Simulation summary

r2SCAN+rVV10 run on SiO2(101) (α-cristobalite, 4.9 single silanols/nm²), reaction O-AlH2(NMe3)* + NH3 → O-AlH(NH2)(NMe3)* + H2 (co-reactant's ligand exchange; following O-H* + AlH3(NMe3) → O-AlH2(NMe3)* + H2; the grafted Al is bonded to one O of the surface), computational cell spanning 1.63 nm^2 finished: new Al-N bond length in the product = 1.81 Å, new H-O bond length in the product = 1.00 Å